## tetragonal ZrMoO4 in I41/amd
DFT-r2SCAN results
volumetric mass density: 6.63 g/cm3
energy relative to the most stable decomposition products: 128 meV per atom
cohesive energy per atom: 6.58 eV/atom

## triclinic Pb15Zr16OsO48 in P1
DFT-r2SCAN results
volumetric mass density: 7.86 g/cm3
energy relative to the most stable decomposition products: 71 meV per atom
cohesive energy per atom: 6.14 eV/atom

## monoclinic MgP2 in C2/c
DFT-r2SCAN results
volumetric mass density: 2.15 g/cm3
energy relative to the most stable decomposition products: 96 meV per atom
cohesive energy per atom: 3.28 eV/atom

## monoclinic Zr2Ta2C3 in C2/m
DFT-r2SCAN results
volumetric mass density: 10.09 g/cm3
energy relative to the most stable decomposition products: 7 meV per atom
cohesive energy per atom: 8.03 eV/atom
total DOS at the Fermi energy: 0.29 per eV per atom

## tetragonal YPt5Si in P4/mmm
DFT-r2SCAN results
volumetric mass density: 15.74 g/cm3
energy relative to the most stable decomposition products: -24 meV per atom
cohesive energy per atom: 6.29 eV/atom
total DOS at the Fermi energy: 0.22 per eV per atom

## orthorhombic RuRh in Pmma
DFT-r2SCAN results
volumetric mass density: 12.46 g/cm3
energy relative to the most stable decomposition products: 38 meV per atom
cohesive energy per atom: 5.84 eV/atom
total DOS at the Fermi energy: 1.08 per eV per atom

## triclinic Ca12OsV7O32 in P1
DFT-r2SCAN results
volumetric mass density: 3.88 g/cm3
energy relative to the most stable decomposition products: 23 meV per atom
cohesive energy per atom: 5.97 eV/atom

## monoclinic LiTi18Ga6C6 in Cm, spin-restricted
DFT-r2SCAN results
volumetric mass density: 5.21 g/cm3
cohesive energy per atom: 5.44 eV/atom
total DOS at the Fermi energy: 0.568 per eV per atom

## BaSn3O4 in P-3
DFT-r2SCAN results
volumetric mass density: 4.07 g/cm3
energy relative to the most stable decomposition products: 201 meV per atom
cohesive energy per atom: 4.59 eV/atom

## rhombohedral MgZr2 in R-3m
r²SCAN+rVV10 results
volumetric mass density: 4.91 g/cm3
energy relative to the most stable decomposition products: 63 meV per atom
cohesive energy per atom: 4.54 eV/atom
total DOS at the Fermi energy: 0.45 per eV per atom

## rhombohedral PdSn3O8 in R-3m
r²SCAN+U+rVV10 results
volumetric mass density: 6.72 g/cm3
energy relative to the most stable decomposition products: 180 meV per atom

## monoclinic Cd3Zn2TeSe4 in Cm
r²SCAN+rVV10 results
volumetric mass density: 5.60 g/cm3
energy relative to the most stable decomposition products: 23 meV per atom
cohesive energy per atom: 2.77 eV/atom

## Gd2Co7-type Y2Ni7
DFT-r2SCAN results
volumetric mass density: 7.86 g/cm3
energy relative to the most stable decomposition products: -2 meV per atom
cohesive energy per atom: 4.87 eV/atom
total DOS at the Fermi energy: 0.76 per eV per atom

## tetragonal Pd4Au4In in I4/mmm
DFT-r2SCAN results
volumetric mass density: 14.84 g/cm3
energy relative to the most stable decomposition products: 19 meV per atom
cohesive energy per atom: 3.87 eV/atom
total DOS at the Fermi energy: 0.36 per eV per atom

## orthorhombic Cu2SiSe3 in Imm2
DFT-r2SCAN results
volumetric mass density: 5.23 g/cm3
energy relative to the most stable decomposition products: 27 meV per atom
total DOS at the Fermi energy: 0.06 per eV per atom
experiment: Cu2SiSe3 (β, monoclinic, Cc): density 5.15 g/cm³

## monoclinic BiAsTe3 in P21/m
r²SCAN+rVV10 results
volumetric mass density: 6.72 g/cm3
energy relative to the most stable decomposition products: 54 meV per atom
cohesive energy per atom: 2.68 eV/atom

## monoclinic SrLa7Ti8Sb8O48 in C2
r²SCANh results
volumetric mass density: 5.41 g/cm3

## rhombohedral Sr3Al2O6 in R-3m
DFT-r2SCAN results
volumetric mass density: 4.06 g/cm3
energy relative to the most stable decomposition products: 29 meV per atom
cohesive energy per atom: 5.87 eV/atom

## Tb2NiAs2 in P63/mmc
DFT-r2SCAN results
volumetric mass density: 8.44 g/cm3
energy relative to the most stable decomposition products: 28 meV per atom
total DOS at the Fermi energy: 0.23 per eV per atom

## Mg7Mn(O2)8 in R-3
DFT-r2SCAN results
volumetric mass density: 3.47 g/cm3
energy relative to the most stable decomposition products: 250 meV per atom
cohesive energy per atom: 4.30 eV/atom

## monoclinic Hf8C3N4 in C2/m
DFT-r2SCAN results
volumetric mass density: 13.20 g/cm3
energy relative to the most stable decomposition products: 25 meV per atom
cohesive energy per atom: 7.70 eV/atom
total DOS at the Fermi energy: 0.18 per eV per atom

## Zr2Ga3 in Fdd2
DFT-r2SCAN results
volumetric mass density: 7.25 g/cm3
energy relative to the most stable decomposition products: -3 meV per atom
cohesive energy per atom: 4.66 eV/atom
total DOS at the Fermi energy: 0.46 per eV per atom

## tetragonal Rh3Pd in P4/mmm
DFT-r2SCAN results
volumetric mass density: 12.28 g/cm3
energy relative to the most stable decomposition products: 50 meV per atom
cohesive energy per atom: 5.04 eV/atom
total DOS at the Fermi energy: 1.44 per eV per atom

## 3R-MoSe2 in R3m
r²SCAN+rVV10 results
volumetric mass density: 6.81 g/cm3
energy relative to the most stable decomposition products: -235 meV per atom
cohesive energy per atom: 4.56 eV/atom
experiment: MoSe2 (P63/mmc): cohesive energy 4.55 eV per atom (heats of formation); MoSe2 (hexagonal, P63/mmc): density 6.9806 g/cm³ (single crystal)

## Cu8Ag in I4/mmm
DFT-r2SCAN results
volumetric mass density: 9.39 g/cm3
energy relative to the most stable decomposition products: 52 meV per atom
cohesive energy per atom: 3.73 eV/atom

## monoclinic Na2BiO3 in C2/c
DFT-r2SCAN results
volumetric mass density: 6.30 g/cm3
energy relative to the most stable decomposition products: 24 meV per atom
cohesive energy per atom: 3.66 eV/atom
total DOS at the Fermi energy: 0.04 per eV per atom

## tetragonal LaMg4In2 in P42/mnm
DFT-r2SCAN results
volumetric mass density: 4.35 g/cm3
energy relative to the most stable decomposition products: 21 meV per atom
cohesive energy per atom: 2.53 eV/atom
total DOS at the Fermi energy: 0.56 per eV per atom

## tetragonal Zn5TeSe4 in I-4
DFT (LDA) results
volumetric mass density: 5.67 g/cm3
energy relative to the most stable decomposition products: 10 meV per atom

## chalcopyrite BeSiAs2 in I-42d
DFT-r2SCAN results
volumetric mass density: 4.09 g/cm3
energy relative to the most stable decomposition products: -116 meV per atom
cohesive energy per atom: 3.84 eV/atom

## cubic Li3Sb
DFT-r2SCAN results
volumetric mass density: 3.38 g/cm3
energy relative to the most stable decomposition products: 10 meV per atom
cohesive energy per atom: 2.55 eV/atom
experiment: density 3.34 g/cm³ (β, BiF3 type, X-ray density)

## rhombohedral GeSb2Se4 in R-3m
r²SCAN+rVV10 results
volumetric mass density: 5.83 g/cm3
energy relative to the most stable decomposition products: 30 meV per atom
cohesive energy per atom: 3.15 eV/atom

## orthorhombic PrRhO3 in Pnma
DFT-r2SCAN results
volumetric mass density: 7.85 g/cm3
energy relative to the most stable decomposition products: -68 meV per atom